With r²SCAN on r²SCAN+rVV10 geometries, we obtain for a surface Ir atom (bonded to 9 Ir, and to Hf of the adsorbate; 0.1 Å above the adsorbate-free surface's top heavy atom; one of 2 alike) beside intact adsorbed HfCp(NMe2)3 on bare Ir(111) (coverage 0.98 per nm²) (remark: partly dissociated, with a bond stretched by over 18%) a Bader effective charge of iridium in the ground state of -0.35 e and a net Bader charge of the core-ionized iridium atom, core-hole charge included of -0.48 e.